amorphous-phase Ga2O3, metal with the most spin at an O vacancy (charge +1) / HSE06 on r2SCAN geometries (remark: not checked against measurements; a learned potential made the glass; this method's Ga and In couplings were 30 to 70% too small in two measured radicals; the isotropic part lacks core polarization; such forms are almost never the stable ones; some sites may ionize in a larger cell; some sites aren't minima in HSE06) / isotropic ⁶⁹Ga hyperfine coupling (mean over 35 sites where that is Ga): 2752 MHz / isotropic ⁶⁹Ga hyperfine coupling (lowest of 35 sites where that is Ga): 1119 MHz / isotropic ⁶⁹Ga hyperfine coupling (highest of 35 sites where that is Ga): 5423 MHz / scatter (1σ) of the isotropic ⁶⁹Ga hyperfine coupling (over 35 sites where that is Ga): 1053 MHz / isotropic ⁶⁹Ga hyperfine coupling (mean over the 26 sites where it's bonded to 3 O): 3010 MHz / isotropic ⁶⁹Ga hyperfine coupling (mean over the 8 sites where it's bonded to 4 O): 2034 MHz
amorphous InGaZnO4 of low density (5.53 g/cm³), Ga atom (neighbours O at 1.82, 1.82 and 1.87 Å; nearest metal In at 2.97 Å; 1.96 Å from the defect) with the most spin in its sphere at an O vacancy (charge +1; the missing O was bonded to 2 In and 1 Ga; nearest metals In at 2.0 Å, Ga at 2.0 Å, In at 2.7 Å, Ga at 2.9 Å and Zn at 3.3 Å) / HSE06 on r2SCAN geometries (remark: not checked against measurements; a learned potential made the glass; this method's Ga and In couplings were 30 to 70% too small in two measured radicals; the isotropic part lacks core polarization; this form is never the stable one in HSE06) / isotropic ⁶⁹Ga hyperfine coupling: 883 MHz / principal ⁶⁹Ga hyperfine value (smallest in size): 827 MHz / principal ⁶⁹Ga hyperfine value (middle in size): 829 MHz / principal ⁶⁹Ga hyperfine value (largest in size): 995 MHz
In-Ga-Zn oxide (amorphous, 1:2:1 metal atomic ratio), Ga atom (neighbours O at 1.80, 1.81 and 1.83 Å; nearest metal In at 2.79 Å; 1.89 Å from the defect) with the most spin in its sphere at an O vacancy (charge +1; the missing O was bonded to 1 In, 1 Ga and 1 Zn; nearest metals Ga at 1.9 Å, In at 2.1 Å, Zn at 2.1 Å, Zn at 3.4 Å and Ga at 3.5 Å) / r2SCAN (remark: not checked against measurements; a learned potential made the glass; this method's Ga and In couplings were 30 to 70% too small in two measured radicals; the isotropic part lacks core polarization; this form is never the stable one in HSE06) / isotropic ⁶⁹Ga hyperfine coupling: 855 MHz / principal ⁶⁹Ga hyperfine value (smallest in size): 806 MHz / principal ⁶⁹Ga hyperfine value (middle in size): 808 MHz / principal ⁶⁹Ga hyperfine value (largest in size): 951 MHz
In-Ga-Zn oxide (amorphous, 1:4:1 metal atomic ratio), Ga atom (neighbours O at 1.82, 1.83 and 1.91 Å; nearest metal Ga at 3.07 Å; 1.82 Å from the defect) with the most spin in its sphere at an O vacancy (charge +1; the missing O was bonded to 1 Ga and 2 Zn; nearest metals Ga at 1.8 Å, Zn at 2.0 Å, Zn at 2.3 Å, Ga at 3.2 Å and Ga at 3.5 Å) / r2SCAN (remark: not checked against measurements; a learned potential made the glass; this method's Ga and In couplings were 30 to 70% too small in two measured radicals; the isotropic part lacks core polarization; this form is never the stable one in HSE06) / isotropic ⁶⁹Ga hyperfine coupling: 1941 MHz / principal ⁶⁹Ga hyperfine value (smallest in size): 1876 MHz / principal ⁶⁹Ga hyperfine value (middle in size): 1878 MHz / principal ⁶⁹Ga hyperfine value (largest in size): 2068 MHz
In-Ga-Zn oxide (amorphous, 3:2:1 metal atomic ratio), Ga atom (neighbours O at 1.82, 1.85 and 1.87 Å; nearest metal In at 3.01 Å; 1.54 Å from the defect) with the most spin in its sphere at an O vacancy (charge +1; the missing O was bonded to 3 In and 1 Ga; nearest metals Ga at 1.5 Å, In at 1.9 Å, In at 2.3 Å, In at 2.9 Å and Ga at 3.7 Å) / HSE06 on r2SCAN geometries (remark: not checked against measurements; a learned potential made the glass; this method's Ga and In couplings were 30 to 70% too small in two measured radicals; the isotropic part lacks core polarization; this form is never the stable one in HSE06) / isotropic ⁶⁹Ga hyperfine coupling: 907 MHz / principal ⁶⁹Ga hyperfine value (smallest in size): 850 MHz / principal ⁶⁹Ga hyperfine value (middle in size): 854 MHz / principal ⁶⁹Ga hyperfine value (largest in size): 1017 MHz
amorphous gallium zinc oxide with an atomic Ga:Zn ratio of 1:2, metal with the most spin at an O vacancy holding one H (charge 0; with one electron trapped on metals) / r2SCAN (remark: not checked against measurements; a learned potential made the glass; this method's Ga and In couplings were 30 to 70% too small in two measured radicals; the isotropic part lacks core polarization; such forms are almost never the stable ones; some sites may ionize in a larger cell) / isotropic ⁶⁹Ga hyperfine coupling (mean over 8 sites where that is Ga): 2060 MHz / isotropic ⁶⁹Ga hyperfine coupling (lowest of 8 sites where that is Ga): 1049 MHz / isotropic ⁶⁹Ga hyperfine coupling (highest of 8 sites where that is Ga): 3141 MHz / scatter (1σ) of the isotropic ⁶⁹Ga hyperfine coupling (over 8 sites where that is Ga): 722 MHz
amorphous In-Ga-Zn oxide (In:Ga:Zn = 2:3:1), Ga atom (neighbours O at 1.82, 1.84 and 1.94 Å; nearest metal In at 3.14 Å; 1.57 Å from the defect) with the most spin in its sphere at an O vacancy (charge +1; the missing O was bonded to 2 In and 1 Ga; nearest metals Ga at 1.6 Å, In at 2.5 Å, In at 2.6 Å, Zn at 2.9 Å and Ga at 2.9 Å) / LAK on r2SCAN geometries (remark: not checked against measurements; a learned potential made the glass; the isotropic part lacks core polarization; this form is never the stable one in HSE06) / isotropic ⁶⁹Ga hyperfine coupling: 2074 MHz / principal ⁶⁹Ga hyperfine value (smallest in size): 2004 MHz / principal ⁶⁹Ga hyperfine value (middle in size): 2006 MHz / principal ⁶⁹Ga hyperfine value (largest in size): 2213 MHz
amorphous gallium zinc oxide with an atomic Ga:Zn ratio of 2:1, Ga atom (neighbours O at 1.83, 1.87, 1.89 and 1.96 Å; nearest metal Zn at 2.76 Å; 1.63 Å from the defect) at an O vacancy (charge +1; the missing O was bonded to 3 Ga; nearest metals Ga at 1.6 Å, Ga at 1.8 Å, Ga at 1.9 Å, Ga at 3.3 Å and Zn at 3.5 Å) / LAK on r2SCAN geometries (remark: not checked against measurements; a learned potential made the glass; it may ionize in a larger cell; the isotropic part lacks core polarization; this form is never the stable one in HSE06) / isotropic ⁶⁹Ga hyperfine coupling: 462 MHz / principal ⁶⁹Ga hyperfine value (smallest in size): 439 MHz / principal ⁶⁹Ga hyperfine value (middle in size): 442 MHz / principal ⁶⁹Ga hyperfine value (largest in size): 504 MHz